HfZrNbN3 (P63mc, No. 186) was studied in LDA, where its formation energy equals -2.0 eV/atom.